a (001) superlattice composed of the perovskites BaTiO3 and BaZrO3 (3/1 SL, zero-stress cell, space group 26 (Pmc2₁), pseudocubic frame, a ≤ b) was studied in DFT (LDA) (remark: the same calculation in PBEsol on the r2SCAN+rVV10 structure missed its lab check), where its optical permittivity along a equals 5.54, its optical permittivity along b equals 5.54 and its optical permittivity along c equals 5.90.